{"compound": "amorphous Al2O3-doped HfO2 (15.6 mol% Al2O3)", "method": "r2SCAN with HSE06's shift", "remark": "a learned potential made the glass", "computed Tauc gap [eV]": 5.555, "refractive index at 633 nm": 2.003}